At the PBEsol level, TiSi3C4 in P-4m2, no. 115 (+2% biaxial strain in the (001) plane) (remark: doubtful) shows a hole mass (harmonic mean over directions) of 0.682 m_e.

At the PBEsol level, ordered Mg0.5Zn0.5O in P4/mmm, no. 123 shows a hole mass (harmonic mean over directions) of 0.741 m_e, a shear modulus (Hill average) of 96.02 GPa, a Young's modulus (Hill average) of 243.2 GPa, an elastic constant C11 of 311.5 GPa and an elastic constant C12 of 85.47 GPa.

According to rVV10, GaAl2BN4 in I-42m, no. 121 (+0.8% biaxial strain in the (100) plane) has a hole mass (harmonic mean over directions) of 0.601 m_e.

According to PBE, T2-MgAl2C2 in P-3m1, no. 164 (+1% uniaxial strain along [11-20]) (remark: doubtful) has a hole mass (harmonic mean over directions) of 0.616 m_e.

As measured, unstrained AlSb (zincblende, F-43m) has a hole mass of 0.4 m_e (300 K). According to GLLB-SC, AlSb in F-43m (+2.25% uniaxial strain along [111], other dimensions held) has a hole mass (harmonic mean over directions) of 0.214 m_e.

In experiments on unstrained CdSe (P63mc), the hole mass is 0.6 m_e. According to rSCAN, zinc-blende cadmium(II) selenide (-2.4% uniaxial strain along [001], other dimensions held) has a hole mass (harmonic mean over directions) of 0.222 m_e, an energy relative to the unstrained cell of 3.333 meV/atom and a uniaxial stress, positive in tension of -1.556 GPa.

According to PBEsol, Al3SbAs2 in I-4m2, no. 119 has a hole mass (harmonic mean over directions) of 0.207 m_e, a shear modulus (Hill average) of 34.93 GPa, a Young's modulus (Hill average) of 88.86 GPa, an elastic constant C11 of 119.0 GPa and an elastic constant C12 of 27.54 GPa.

At the PBE+D4 level, cubic antiperovskite Ca3NSb shows a hole mass (harmonic mean over directions) of 0.143 m_e.

According to LDA, ordered Sc0.5Al0.5N in P3m1, no. 156 (-4.5% biaxial strain in the (0001) plane) has a hole mass (harmonic mean over directions) of 1.539 m_e.

At the PBEsol level, antifluorite dirubidium sulfide in Fm-3m, no. 225 (at 6 GPa) (remark: doubtful) shows a hole mass (harmonic mean over directions) of 1.849 m_e.

At the GLLB-SC level, GaAl3N4 in I-42m (-4.5% biaxial strain in the (100) plane, other dimensions held) (remark: doubtful) shows a hole mass (harmonic mean over directions) of 0.656 m_e.

According to PBEsol, delafossite CuRhO2 in R-3m (remark: doubtful) has a hole mass (harmonic mean over directions) of 1.996 m_e.

At the PBEsol+D3(BJ) level, CaMg2As2 in P-3m1, no. 164 shows a hole mass (harmonic mean over directions) of 0.244 m_e.

As measured, unstrained TiO2 (anatase, I41/amd) has a hole mass of 0.8 m_e. According to PBE, anatase (titanium(IV) oxide) (-1% biaxial strain in the (001) plane) has a hole mass (harmonic mean over directions) of 1.534 m_e, an energy relative to the unstrained cell of 2.012 meV/atom and a mean in-plane stress, positive in tension of -2.589 GPa.

At the PBE level, B1 calcium monoselenide (-3% biaxial strain in the (001) plane, other dimensions held) shows a hole mass (harmonic mean over directions) of 0.372 m_e.

Measurements on unstrained SiC (3C, F-43m) find a hole mass of 0.45 m_e. According to PBEsol, zinc-blende carborundum (-1.2% biaxial strain in the (001) plane) (remark: doubtful) has a hole mass (harmonic mean over directions) of 0.497 m_e.